| compound | symmetry | case | method | result |
|---|---|---|---|---|
| RbCdIn₂P₃ | P4₂/mmc, #131 | - | HSE06 | calculated direct gap E_g^dir 0.82 eV |
| CeMgF₆ | Fm-3m, #225 | metal: Mg | r2SCAN | reductive stability limit versus magnesium metal 3.55 V; Q_red (first step, Mg uptake) 77 mAh/g; upper limit of the electrochemical stability window vs. Mg 5.75 V; Q_ox (first step, Mg extraction) 193 mAh/g |